TiGeSi (P2), scandium incorporated on the titanium sublattice (next to 5 Ge, 5 Si and 4 Ti), doped with 25% scandium
functional: PBE
average DOS within approximately ±0.4 eV of the Fermi level: 0.448 states/eV per atom

4H-Ge (P63/mmc), (0001) surface, 6.6 Å film, hydrogen-capped
functional: PBE
remark: doubtful: it includes the strain energy of another functional's geometry
surface formation energy with respect to the bulk and H₂ molecules: 0.233 J m-2

Cd₃S₂Se(11-20) surface (P-3m1), 3.9-Å-thick slab
functional: LDA
remark: doubtful: it includes the strain energy of another functional's geometry
surface formation energy: 0.57 J m-2

Al3As2Sb (I-4m2), (100) surface, 8.3 Å film
functional: PBE
surface formation energy: 0.61 J m-2

ordered Ge₀.₇₅Sn₀.₂₅(11-20) surface (P3m1), 8.3 Å slab, dangling bonds saturated with H
functional: r2SCAN
distance between the slab's top and bottom atomic planes, not counting H: 6.419 angstrom
minimum pair distance r_min (H atoms omitted): 2.452 angstrom

ordered Mg₀.₅Zn₀.₅O (P3m1)
functional: HSEsol
theoretical largest Eg near the Fermi energy: 3.131 eV
theoretical energy gap between occupied and unoccupied states: 3.131 eV
lab value: Mg0.5Zn0.5O (alloy): band gap = 4.5 eV (film, metastable solid solution)

AlGa3SbAs3 (R3m)
functional: GFN1-xTB (tight binding)
G_VRH: 23.78 GPa
VRH-averaged elastic modulus E: 62.80 GPa
highest phonon frequency at q = 0 for the cell used in the calculation: 319.8 1/cm
ΔE_mix vs. P-43m Al₄SbAs₃ and P-43m Ga₄SbAs₃: -22.80 meV atom⁻¹
νH: 0.321
estimated Vickers hardness (empirical correlation): 3.590 GPa

BaSiN2 (Cmce), (001) surface, 11.5 Å film
functional: PBE
conduction band minimum below the vacuum level: 1.25 eV

CuAg3Br4 (P-43m)
functional: GFN1-xTB (tight binding)
mean atomic volume: 29.6 Å3/atom

NiSi, (001) film, about 11 Å thick
functional: PBE
average DOS within approximately ±0.2 eV of the Fermi level: 0.405 states/eV per atom

TaSnSe4 (P2/m), Ga substituting for Sn, 1 in 4
functional: PBE+D3(BJ)
a: 5.925 angstrom
b-axis lattice constant: 3.603 angstrom
unit-cell edge length c: 6.688 angstrom
average distance from the impurity site to the 6 nearest atoms: 2.638 angstrom
relative change in volume per atom: -1.527 %

TiSTe (P3m1), sheet, 2 layers
functional: r2SCAN
work function Φ: 5.16 eV